Calculated properties

tetragonal Fe₂CoAlC (#123) was studied in r²SCAN (remark: doubtful), where its K0 equals 189 GPa.

Within MACE-MPA-0 (machine-learned potential), monoclinic CaTiN₂O₈ (#12) is found to have a K0 of 97 GPa.

BeZn4Se5 (I-4) was studied in PET-OMAD-S (machine-learned potential), where its K0 equals 65 GPa.

Within r²SCAN, orthorhombic Zr₂TiGe₆ (#21) is found to have a K0 of 121 GPa.